First-principles data

* Si4O5N2/Si(001), Si dangling bond (backed by three Si, a model of the Pb1 centre) with Al in place of the Si near the interface, 1.1 Å from interface 2 on the Si side: r2SCAN meta-GGA (remark: one site in one model; not checked against measurements) passivation reaction energy (negative if exothermic) exchanging atoms with fcc Al and Si (Fermi level at mid-gap of Si) -0.05 eV